crystal & space group & case & theory & remark & result \\
\hline
Sr2Se3 & P-1, No. 2 & - & DFT-r2SCAN & doubtful & hole effective mass (harmonic mean over directions) 0.869 m_e \\
RaCaScSbO6 & F-43m, No. 216 & - & LAK & doubtful & hole effective mass (harmonic mean over directions) 1.314 m_e \\
silicon tetrachloride & I-43m, No. 217 & at 1 GPa & MN15-L & - & hole effective mass (harmonic mean over directions) 1.872 m_e \\
KAu2PSe4 & I222, No. 23 & - & rSCAN & - & hole effective mass (harmonic mean over directions) 0.559 m_e \\
SnCd3SeTe3 & R3m, No. 160 & - & DFT-r2SCAN & - & hole effective mass (harmonic mean over directions) 1.456 m_e \\
NaLaSn2O6 & P4/mmm & - & r2SCAN+rVV10 & doubtful & hole effective mass (harmonic mean over directions) 1.978 m_e \\
silica & Cc, No. 9 & +1.5% shear strain between [010] and [001] & WC & doubtful & hole effective mass (harmonic mean over directions) 2.901 m_e \\
LiAgPb2S3 & Cm, No. 8 & on the lattice of NaLiPb2S3 & DFT-r2SCAN & - & hole effective mass (harmonic mean over directions) 0.855 m_e; G_Hill 14.01 GPa; Young's modulus (Voigt–Reuss–Hill average) 34.64 GPa; Poisson's ratio (Voigt–Reuss–Hill average) 0.236; polycrystalline P-wave velocity 2.671 km/s \\
ordered Rb0.5K0.5ClF6 & R-3, No. 148 & +2% biaxial strain in the (11-20) plane & DFT-r2SCAN & doubtful & hole effective mass (harmonic mean over directions) 6.328 m_e \\
CF2OS & P2_1/c, No. 14 & -1.5% biaxial strain in the (010) plane & r2SCAN+D3(BJ) & doubtful & hole effective mass (harmonic mean over directions) 3.348 m_e \\
Ba3Y2MoO9 & P-3m1 & - & revTPSS & - & hole effective mass (harmonic mean over directions) 1.228 m_e \\
TiSn3S7Se & R3m & +1% uniaxial strain along [0001] & LAK & doubtful & hole effective mass (harmonic mean over directions) 1.008 m_e \\
ordered Mg0.25Hg0.25Cd0.5Te & R3m, No. 160 & - & DFT-PBEsol & - & hole effective mass (harmonic mean over directions) 0.103 m_e \\
GeSi13 & Cm, No. 8 & - & LAK & - & hole effective mass (harmonic mean over directions) 0.228 m_e \\
ordered In0.125Al0.875As0.875P0.125 & Cm, No. 8 & - & DFT-r2SCAN & - & hole effective mass (harmonic mean over directions) 0.305 m_e \\
RbYIn2Br6 & R3, No. 146 & on the lattice of RbYIn2Cl6 & DFT-PBEsol & - & hole effective mass (harmonic mean over directions) 0.970 m_e \\